{"compound": "interstitial H near the SiO2/4H-SiC interfaces on both polar faces (model 3)", "system": "2.3 Å into the 4H-SiC from interface 2, the C face, (000-1), of 4H-SiC against SiO2, bonded to 1 C at charge +1, bonded to 3 Si at charge -1", "method": "r²SCAN", "remark": "one site in one model; shallow levels aren't counted; its depth differs with its charge", "lowest-formation-energy charge state with the Fermi level at the valence band edge of 4H-SiC [e]": 1, "q at EF = E_CBM (4H-SiC) [e]": -1}